According to r²SCAN ΔSCF on r²SCAN+rVV10 geometries, a C atom (in C2H6N; bonded to 3 H and N; one of 2 alike) of the adsorbed product of the step Hf(NMe2)4 → Hf(NMe2)3* + NMe2* on clean (100) surface of TiN (coverage = 0.86/nm2) (remark: not checked against measurements; the program warned about the relaxation's electronic state; the product may have lower forms) has an initial-state part of the C 1s shift (relative to C bonded to 3 H and N in gaseous Hf(NMe2)4, a mean over 8 such atoms, after adding the adsorbate-free surface's work function) of -0.04 eV.